Relaxed structures from a DFT study of interstitial H near the interface of nitrided SiO2 on 4H-SiC(11-20)

They can include metastable forms and reference structures, such as a clean host or a free molecule. Learned potentials proposed many of the starting structures, and made any amorphous part.

A periodic cell (C136H9N24O120Si214, charge -1), relaxed in HSE06:
503
Lattice="10.6618 10.0772 0 -10.6618 10.0772 0 0.2082 1.0451 27.3764" pbc="T T T"
Si -8.031 10.247 0.618
Si 2.634 10.244 0.618
C -7.941 12.207 0.581
C 2.723 12.206 0.581
Si 0.948 2.882 0.658
Si -0.711 5.387 0.697
Si -4.462 7.814 0.732
Si 6.199 7.814 0.729
C -4.36 9.688 0.721
C 6.302 9.688 0.718
Si -2.649 10.479 0.748
Si 8.012 10.481 0.742
Si 0.949 12.958 0.657
Si -0.709 15.464 0.696
Si 4.589 5.282 0.799
Si 0.939 7.841 0.788
Si -4.402 12.927 0.802
Si 6.262 12.929 0.805
Si 4.591 15.359 0.8
Si 0.939 17.919 0.789
N -4.451 4.602 0.918
N 0.873 4.642 0.87
N -6.032 7.033 0.926
N 4.629 7.033 0.925
N -0.646 7.135 0.918
N -9.657 9.604 0.871
N 1.007 9.603 0.87
N -2.817 12.226 0.93
N 7.846 12.227 0.931
N -4.452 14.678 0.915
N 0.875 14.719 0.869
N -0.646 17.211 0.917
C 0.038 2.126 2.147
C -1.728 4.666 2.135
C -7.044 9.656 2.139
C 3.619 9.656 2.14
C 0.038 12.203 2.145
C -1.729 14.743 2.133
Si 0.075 0.237 2.187
Si -1.753 2.775 2.193
C 3.58 4.639 2.234
Si -3.498 5.281 2.215
Si 1.817 5.271 2.219
C -3.453 7.168 2.166
C 1.878 7.151 2.232
C 7.208 7.168 2.163
Si -7.013 7.749 2.223
Si 3.649 7.749 2.223
Si -1.678 7.796 2.197
C -1.699 9.698 2.171
C 8.962 9.699 2.166
Si -5.287 10.338 2.216
Si 0.075 10.313 2.187
Si 5.375 10.338 2.216
Si -7.083 12.819 2.217
Si 3.58 12.819 2.217
Si -1.754 12.852 2.191
C 3.581 14.716 2.234
Si 1.817 15.348 2.218
Si -3.499 15.358 2.212
C 1.878 17.228 2.231
Si -1.679 17.873 2.194
C -5.32 12.22 2.26
C 5.343 12.22 2.261
Si 0.915 2.75 3.735
Si -0.84 5.281 3.737
Si -4.361 7.796 3.744
Si 6.3 7.796 3.742
C -4.376 9.688 3.738
C 6.286 9.688 3.737
Si -7.944 10.293 3.721
Si -2.594 10.323 3.746
Si 2.718 10.293 3.721
Si 8.068 10.324 3.744
C -7.972 12.192 3.736
C 2.69 12.192 3.736
Si 0.916 12.826 3.733
Si -0.841 15.358 3.734
C 0.933 4.642 3.758
C -4.378 4.658 3.77
Si 4.494 5.272 3.773
C -6.142 7.173 3.776
C -0.829 7.181 3.76
C 4.52 7.172 3.776
Si 0.959 7.791 3.765
C -9.724 9.685 3.75
C 0.938 9.684 3.75
C -2.601 12.226 3.759
C 8.061 12.226 3.761
Si -4.393 12.842 3.773
Si 6.27 12.842 3.776
C -4.378 14.736 3.767
C 0.933 14.719 3.756
Si 4.495 15.349 3.773
C -0.829 17.259 3.757
Si 0.959 17.869 3.764
Si 0.059 0.238 5.292
C 0.047 2.131 5.282
Si -1.725 2.76 5.299
C -1.723 4.649 5.279
C 3.603 4.638 5.294
Si -3.497 5.281 5.299
Si 1.826 5.271 5.294
C -3.484 7.175 5.281
C 1.843 7.168 5.293
C 7.178 7.175 5.279
Si -7.041 7.795 5.298
Si -1.711 7.798 5.295
Si 3.621 7.794 5.298
C -7.048 9.684 5.269
C -1.717 9.686 5.283
C 3.614 9.683 5.269
C 8.944 9.687 5.282
Si -5.269 10.314 5.28
Si 0.059 10.314 5.292
Si 5.393 10.314 5.28
C -5.284 12.209 5.292
C 0.047 12.208 5.28
C 5.379 12.209 5.294
Si -7.065 12.825 5.283
Si -1.725 12.836 5.296
Si 3.598 12.825 5.283
C -1.724 14.726 5.275
C 3.603 14.715 5.295
Si 1.827 15.348 5.292
Si -3.498 15.359 5.296
C 1.844 17.245 5.291
Si -1.711 17.876 5.292
Si 0.938 2.755 6.824
C -4.388 4.648 6.828
C 0.941 4.643 6.825
Si -0.831 5.278 6.824
Si 4.496 5.274 6.83
C -6.155 7.171 6.829
C -0.824 7.172 6.825
C 4.506 7.171 6.829
Si -4.38 7.797 6.817
Si 0.952 7.793 6.829
Si 6.28 7.797 6.815
C -9.715 9.684 6.829
C -4.385 9.685 6.814
C 0.947 9.683 6.829
C 6.277 9.685 6.813
Si -7.941 10.315 6.819
Si -2.608 10.317 6.823
Si 2.721 10.314 6.819
Si 8.053 10.319 6.823
C -7.948 12.208 6.821
C -2.617 12.212 6.828
C 2.714 12.207 6.821
C 8.046 12.213 6.831
Si -4.394 12.836 6.826
Si 0.939 12.831 6.821
Si 6.269 12.836 6.829
C -4.388 14.725 6.824
C 0.941 14.72 6.823
Si -0.831 15.356 6.818
Si 4.497 15.352 6.829
C -0.823 17.25 6.82
Si 0.952 17.872 6.824
C -3.488 7.172 8.343
C 7.174 7.173 8.34
Si 5.386 10.318 8.35
C -5.284 12.212 8.348
C 1.842 17.247 8.348
C 0.05 2.131 8.359
Si -1.725 2.756 8.372
C -1.723 4.645 8.358
C 3.606 4.646 8.357
Si -3.496 5.279 8.362
Si 1.83 5.274 8.364
C 1.841 7.17 8.353
Si -7.046 7.797 8.364
Si -1.713 7.794 8.36
Si 3.615 7.795 8.366
C -7.052 9.687 8.355
C -1.718 9.683 8.356
C 3.609 9.686 8.355
C 8.944 9.685 8.355
Si -5.276 10.32 8.35
Si 0.057 10.312 8.374
C 0.05 12.206 8.354
C 5.378 12.211 8.352
Si -7.061 12.834 8.367
Si -1.726 12.832 8.366
Si 3.602 12.832 8.365
C -1.722 14.722 8.35
C 3.606 14.721 8.357
Si -3.497 15.357 8.357
Si 1.832 15.352 8.357
Si -1.714 17.873 8.353
Si 0.058 20.394 8.374
Si 0.932 2.753 9.91
C -4.391 4.649 9.89
C 0.941 4.641 9.892
Si -0.834 5.271 9.903
Si 4.498 5.277 9.894
C -6.15 7.174 9.895
C -0.82 7.167 9.887
C 4.514 7.176 9.894
Si -4.374 7.8 9.879
Si 0.959 7.788 9.896
Si 6.288 7.798 9.877
C -9.714 9.682 9.916
C -4.384 9.687 9.874
C 0.947 9.679 9.918
C 6.279 9.687 9.873
Si -7.939 10.318 9.905
Si -2.607 10.315 9.896
Si 2.721 10.311 9.906
Si 8.056 10.318 9.897
C -7.951 12.211 9.906
C -2.62 12.209 9.899
C 2.709 12.207 9.904
C 8.041 12.211 9.906
Si -4.397 12.84 9.882
Si 0.93 12.824 9.898
Si 6.266 12.838 9.887
C -4.386 14.728 9.884
C 0.94 14.714 9.885
Si -0.833 15.349 9.889
Si 4.499 15.355 9.891
C -0.817 17.245 9.876
Si 0.957 17.871 9.883
C 0.041 2.125 11.439
C -1.742 4.641 11.441
C 3.623 4.655 11.422
Si -3.511 5.284 11.429
Si 1.834 5.268 11.436
C -3.484 7.181 11.401
C 1.853 7.171 11.408
C 7.188 7.181 11.395
Si -7.032 7.799 11.436
Si -1.693 7.795 11.426
Si 3.632 7.793 11.443
C -7.05 9.692 11.442
C -1.723 9.688 11.432
C 3.611 9.693 11.443
C 8.942 9.69 11.431
Si -5.266 10.328 11.407
Si 5.396 10.32 11.405
C -5.281 12.225 11.398
C 0.04 12.195 11.428
C 5.377 12.221 11.41
Si 3.589 12.834 11.448
C -1.728 14.713 11.424
C 3.616 14.728 11.42
Si 1.833 15.341 11.415
Si -3.498 15.36 11.42
C 1.852 17.247 11.397
Si -1.693 17.876 11.41
Si -1.737 2.746 11.46
Si 0.057 10.292 11.478
Si -7.07 12.84 11.459
Si -1.745 12.818 11.452
Si 0.057 20.391 11.472
C 0.915 4.623 12.94
C -4.374 9.697 12.945
C 6.299 9.692 12.937
Si -0.814 15.357 12.936
C -0.766 17.243 12.933
Si 0.9 2.733 13.026
Si -0.813 5.285 12.957
Si 4.515 5.301 12.967
C -6.113 7.169 12.994
C -0.776 7.17 12.958
C 4.571 7.179 12.985
Si 1.02 7.736 13.003
Si -4.353 7.804 12.951
Si 6.324 7.797 12.951
Si -7.954 10.345 12.989
Si -2.6 10.305 12.993
Si 2.702 10.318 12.996
Si 8.072 10.3 12.998
C -7.993 12.216 13.015
C -2.652 12.206 13.02
C 2.66 12.21 13.023
C 8.012 12.206 13.028
Si -4.434 12.85 12.966
Si 0.887 12.789 12.993
Si 6.244 12.842 12.965
C -4.369 14.741 12.98
C 0.931 14.695 12.955
C 6.257 14.733 12.999
Si 4.477 15.364 12.978
Si 0.999 17.866 12.952
C 0.951 9.653 13.076
C 0.952 19.751 13.065
N 2.031 7.016 14.222
N -3.36 7.142 14.24
N -5.478 12.229 14.203
N 5.213 12.205 14.233
N -3.329 17.213 14.242
N 2.017 17.177 14.211
N -0.119 1.985 14.297
N 3.614 4.672 14.29
N -1.664 9.59 14.326
N 9.008 9.569 14.328
N -0.093 12.075 14.299
N 3.487 14.695 14.287
Si -3.429 5.387 14.439
Si -1.755 7.832 14.412
Si 5.336 10.438 14.352
Si -5.331 10.495 14.356
Si 3.638 12.943 14.446
Si 1.883 15.446 14.382
Si -3.416 15.456 14.434
Si -1.723 17.887 14.405
Si -1.678 2.774 14.524
C -1.676 4.682 14.54
Si 1.884 5.142 14.485
Si -7.076 7.827 14.455
Si 3.565 7.767 14.456
C -7.015 9.686 14.461
C 3.645 9.656 14.461
Si -0.07 10.323 14.544
Si -1.674 12.84 14.508
Si -7.108 13.005 14.511
C -1.658 14.743 14.522
Si -0.072 20.404 14.546
H 1.824 3.545 14.922
H -7.527 10.044 15.362
H 3.136 10.012 15.365
O 6.334 10.116 15.573
O -4.341 10.166 15.588
O 0.921 15.234 15.7
O -1.016 17.185 15.716
O -4.22 4.948 15.782
O 0.845 5.348 15.79
O -1.131 7.165 15.765
H -2.246 12.353 15.781
H 8.398 12.356 15.788
O -4.182 15.027 15.79
Si -0.74 5.57 15.924
O -6.501 7.319 15.889
O 4.201 7.325 15.89
Si -0.678 15.579 15.886
O 3.144 12.602 15.978
O 0.425 9.914 16.074
O -7.251 12.503 16.101
O 0.43 19.981 16.073
O 4.144 14.759 17.109
O 4.178 4.696 17.155
Si -4.31 10.043 17.165
Si 6.377 10.017 17.152
Si -4.904 15.141 17.209
Si 5.724 15.135 17.202
O -1.218 5.12 17.413
Si -6.045 7.598 17.407
Si 4.639 7.594 17.409
Si 3.331 13.397 17.391
O -1.103 15.151 17.389
Si -7.256 13.387 17.459
O -5.556 9.12 17.604
O 5.123 9.123 17.62
O 7.75 9.338 17.598
O -2.933 9.369 17.611
Si 0.519 9.966 17.703
Si 0.521 20.054 17.703
O -4.846 6.568 17.751
O 5.853 6.579 17.752
O -4.308 11.495 17.821
O 6.404 11.491 17.761
O 1.929 3.546 18.045
O 0.391 1.442 18.125
O 0.403 11.509 18.14
O 1.901 13.643 18.072
O -4.207 14.095 18.221
O 6.395 14.083 18.221
O -8.729 9.428 18.273
O 1.931 9.409 18.262
O 3.409 17.413 18.448
O 3.434 7.332 18.454
O -0.609 9.153 18.547
O 4.217 12.583 18.486
O -0.601 19.239 18.559
O -6.411 12.68 18.66
Si 5.823 12.651 18.688
Si -4.798 12.693 18.753
Si 0.943 2.677 18.982
Si -0.821 5.043 18.968
Si -2.152 9.292 19.009
Si 8.514 9.294 19.009
Si 0.943 12.74 19.009
Si -0.784 15.105 18.967
O 0.408 6.051 19.309
Si -7.926 8.502 19.333
Si 2.738 8.491 19.327
O 0.443 16.11 19.322
O -0.349 3.556 19.38
O -0.348 13.617 19.418
O -2.775 8.025 19.795
O -2.766 18.113 19.808
O -2.05 5.492 19.936
O 8.251 10.598 19.946
O -2.038 15.58 19.885
O -2.378 10.584 19.972
O -6.725 9.298 20.059
O 3.922 9.306 20.063
O 6.296 12.422 20.2
O -4.256 12.48 20.243
O -8.893 12.277 20.287
O 1.796 12.264 20.294
O 1.787 7.887 20.494
O 1.788 17.974 20.501
Si 0.646 6.783 20.733
Si 0.663 16.855 20.743
Si -2.232 6.875 20.773
Si -2.224 16.941 20.759
Si 7.188 11.301 20.949
Si -3.428 11.305 20.975
O -0.765 7.412 21.234
O -0.758 17.466 21.233
O -4.532 10.197 21.432
O 6.124 10.17 21.442
Si -6.108 9.803 21.455
Si 4.546 9.781 21.465
Si -8.328 11.934 21.74
O -6.94 11.132 21.801
O 3.723 11.11 21.835
Si 2.342 11.921 21.757
O 1.013 5.708 21.894
O 1.037 15.788 21.909
O -3.197 6.649 22.041
O -3.191 16.691 22.022
O 8.025 12.064 22.111
O -2.586 12.032 22.158
O -6.345 8.626 22.538
O 4.315 8.592 22.535
O -9.488 11.067 22.479
O 1.168 11.066 22.488
O -8.003 13.248 22.635
O 2.665 13.242 22.641
O -0.989 4.115 22.667
O -0.972 14.197 22.676
O 6.995 14.323 22.946
Si -2.356 3.289 23.039
O -3.648 14.298 22.957
Si -2.327 13.356 23.061
Si 0.172 5.159 23.166
Si 0.191 15.239 23.177
Si -3.824 5.823 23.296
Si -3.812 15.879 23.29
O -5.358 6.34 23.553
O 5.315 6.317 23.553
Si -5.724 7.915 23.841
Si 4.942 7.891 23.841
O -0.486 6.364 23.988
O -0.465 16.449 23.995
O 6.393 8.535 24.072
O -4.272 8.555 24.077
Si -9.647 10.864 24.073
Si 1.023 10.857 24.082
Si 2.32 3.403 24.197
O 1.21 4.555 24.238
Si 2.329 13.474 24.204
O 1.223 14.63 24.249
O 10.126 10.748 24.441
O -8.773 9.606 24.541
O 1.905 9.601 24.538
O -0.523 10.735 24.462
O -2.077 12.871 24.592
O 8.548 12.864 24.566
O -2.976 6.003 24.674
O -2.959 16.074 24.662
O 1.653 12.148 24.828
O -9.018 12.153 24.82
O -3.095 10.529 25.039
O 7.556 10.521 25.028
Si -1.566 6.667 25.128
O -6.668 8.249 25.125
O 4 8.234 25.127
O -1.777 8.265 25.063
O -7.067 13.83 25.108
O 3.608 13.824 25.11
Si -1.556 16.744 25.126
O -1.775 18.341 25.064
Si -3.229 8.942 25.217
Si 7.431 8.934 25.213
Si -1.765 11.419 25.216
Si 8.879 11.421 25.199
Si -7.824 9.188 25.777
Si 2.847 9.179 25.779
O -1.124 6.134 26.591
O -3.753 8.408 26.64
O 6.906 8.405 26.638
O -7.279 10.5 26.626
O 3.389 10.492 26.629
Si -6.621 14.071 26.639
Si 4.046 14.07 26.642
O -1.122 16.21 26.591
H 0.418 3.62 26.797
O 1.888 8.376 26.805
O -1.495 11.405 26.801
O 9.154 11.413 26.784
O -5.071 13.551 26.849
H 0.42 13.696 26.796
O 1.887 18.456 26.805
O 4.114 5.619 26.866
O 5.595 13.551 26.852
O 4.117 15.695 26.867
H -4.689 11.079 27.206
H 5.971 11.079 27.205
